DFT results

With r2SCAN, we obtain for the La-Ni-Ga compound LaNiGa in Pnma a theoretical band gap of 0.00 eV.

Calculations on thulium niobium boride (TmNb<sub>2</sub>B<sub>6</sub>) in P6/mmm with r2SCAN yield a G-modulus of 217 GPa and an elastic modulus (E) of 506 GPa.

Calculations on scandium hafnium boride (Sc<sub>7</sub>HfB<sub>16</sub>) in P6/mmm with r2SCAN yield a ρ of 4.60 g/cm^3, a decomposition energy ΔE<sub>d</sub> (compound minus competing phases) of 1 meV atom⁻¹, an E<sub>coh</sub> of 6.48 eV atom⁻¹ and an electronic DOS g(E<sub>F</sub>) of 0.27 per eV per atom.

With HSE06, we obtain for Cu<sub>2</sub>S<sub>3</sub>SeSiZn in Pc a theoretical smallest direct gap of 2.75 eV, a ρ of 4.30 g/cm^3 and a decomposition energy ΔE<sub>d</sub> (compound minus competing phases) of 11 meV atom⁻¹.